First-principles data

With RPBE//rev-vdW-DF2, we obtain for CH₂C(CH₂)N on Ni/Si-terminated NiSi(111) in the presence of preadsorbed silicon (13.0 × 10¹⁴ atoms/cm²) (simulation cell of 1.16 nm² in the surface plane) (remark: the same calculation in rev-vdW-DF2 missed its lab check on clean surfaces; the surface itself rearranges) an adsorption energy penalty vs. the clean surface (positive = weaker binding) of 0.27 eV.